DFT results

Within RPBE//r2SCAN+rVV10, the etch step (*O)2SiF2 + CF2(g) → (*O)SiF2-CF2-*O (CF2 inserting into the Si-O back bond; once the site has reacted with 1 HF) on hydroxylated low-cristobalite SiO2(101) with 4.9 non-geminal silanols per nm² (1.63 nm² supercell) (remark: r2SCAN+rVV10 missed its lab check on barriers) is found to have a forward activation barrier starting from the adsorbed reactant of 0.82 eV, a TS energy relative to separated reactants of 0.72 eV and a barrier height for the reverse reaction of 1.05 eV.